With r2SCAN+rVV10, we obtain for a surface Ti atom (bonded to 7 Si, and to F and N of the adsorbate; 0.1 Å above the adsorbate-free surface's top heavy atom) beside reacted NF3 (split into N (on Si and Ti), F (on Si) and 2 × F (on Ti)) on clean (001)-oriented C54 TiSi₂ surface (at a coverage of 0.64/nm²) (remark: the thin slab distorts; the surface is metastable, as it has a lower form; other products may be lower) a d_min(Ti–Si) of 2.63 Å, a largest bonded Ti–Si distance of 2.91 Å, a Ti–F(ads) bond length of 1.80 Å and a Ti–N(ads) bond length of 2.42 Å.